DFT results

compound & symmetry & theory & result \\
\hline
rhombohedral In$_{2}$HfI$_{6}$ & R-3 & HSE06 hybrid DFT & computed min. direct gap 2.57 eV; computed E$_{gap}$ with SO coupling 2.36 eV; computed minimum direct band gap with spin-orbit coupling 2.49 eV \\
Ca5Pt2In & I4/mcm & r2SCAN meta-GGA & smallest platinum–platinum separation d$_{min}$ 2.79 Å; closest Ca–Pt contact distance 2.98 Å; closest Ca–In contact distance 3.36 Å \\